Calculated properties

## gallium(III) nitride, pair made of Li on the Ga site and Ge on the Ga site (LiGa–GeGa), charge 0, spin 1/2, about Cs symmetry, nucleus: Ga with 4 N at 1.94 to 1.96 Å, 4.36 Å from the atom with the most spin, mean of 2 alike
r²SCAN on HSE06 geometries results
⁶⁹Ga quadrupolar coupling constant CQ: 3.01 MHz
Voronoi spin population of the atom: 0.001 electrons

## beta-gallium(III) oxide, pair made of Zn on the Ga site and Fe on the Ga site (ZnGa–FeGa), charge +1, spin 3/2, on the Ga site with 4 O at a mean 1.84 Å and the Ga site with 6 O at a mean 2.00 Å, about C1 symmetry, nucleus: Ga with 6 O at 1.91 to 2.16 Å, 3.09 Å from the atom with the most spin
DFT-HSE06 results
remark: the ground state is unsure; the sign means little, as η is near 1
⁶⁹Ga quadrupolar coupling constant CQ: 20.8 MHz
quadrupole asymmetry parameter: 0.96